Task: estimate the r²SCAN+D3(BJ) result for H₅NBr₂ [No. 44] (external pressure of 6 GPa).
Answer: volume 12.4 Å³ per atom